Ga₂BiSbS₄ (space group P2) by GGA-PBEsol => bulk modulus 74 GPa
YZrCu₂Ga₂ (space group P6̄m2) by GGA-PBEsol => bulk modulus 106 GPa
NiPbO3 (space group R-3) by GGA-PBEsol => bulk modulus 32 GPa
CaLaPtCu (space group Amm2) by SevenNet-0 (machine-learned potential) => bulk modulus 58 GPa
Ga₂AlNAs₂ (space group I4̄m2) by SOGGA11 => bulk modulus 97 GPa
Hf2MoAg (space group P4/mmm) by PET-MAD-S 1.6 (machine-learned potential) => bulk modulus 124 GPa
ordered Mg₂Si₀.₅Ge₀.₅ (space group R3̄m) by r²SCAN => bulk modulus 58 GPa
Au₃Ga₂B (space group Pmm2) by GGA-PBEsol => bulk modulus 113 GPa
LaPbS₂Cl (space group P2₁/m) by SevenNet-0+D3(BJ) (machine-learned potential) => bulk modulus 18 GPa
Sc₂RuAgC (space group P4/mmm) by SevenNet-0 (machine-learned potential) => bulk modulus 128 GPa
Zn₂SnS₄ (space group I4̄) by GGA-PBEsol => bulk modulus 42 GPa
Hf3Al5B (space group R32) by GGA-PBEsol => bulk modulus 125 GPa
SrNb2O6 (space group C2/m) by GGA-PBEsol => bulk modulus 95 GPa
K₃HCl₂ (space group P3̄m1) by GAM => bulk modulus 16 GPa
LiSr₂AgP₂ (space group P6̄m2) by GGA-PBEsol => bulk modulus 56 GPa
ordered CsCd₀.₅Hg₀.₅Sb (space group P6̄m2) by PET-MAD-S 1.6 (machine-learned potential) => bulk modulus 22 GPa
RbNaOsO₄ (space group I4̄) by MACE-MPA-0 (machine-learned potential) => bulk modulus 25 GPa
Ti₂CO (space group R3m) by GGA-PBEsol => bulk modulus 241 GPa
In₄Al₂NSb₅ (space group Pm) by MACE-MPA-0 (machine-learned potential) => bulk modulus 47 GPa
LiTlGeF₆ (space group P312) by PET-MAD-S 1.6 (machine-learned potential) => bulk modulus 31 GPa
V₂Pd₃ (space group I4/mmm) by BEEF-vdW => bulk modulus 171 GPa
Sc₄Pt₃ (space group R3̄m) by SevenNet-l3i5 (machine-learned potential) => bulk modulus 83 GPa
TiIr₇ (space group Fm3̄m) by GGA-PBEsol => bulk modulus 358 GPa
Sr4OSe3 (space group R-3m) by SevenNet-l3i5 (machine-learned potential) => bulk modulus 47 GPa